- LiTcO3 [R3c]: DFT-r2SCAN bulk modulus 159 GPa
- tetragonal C2CoFeTb2 [P42/mcm]: DFT-r2SCAN formation energy -0.35 eV/atom